First-principles data

| Formula | Functional | Smallest cross-interface atomic separation [angstrom] |
|---|---|---|
| cubic CeO₂(110)/cubic Cu₃NbS₄(110) interface | r2SCAN+rVV10 | 1.88 |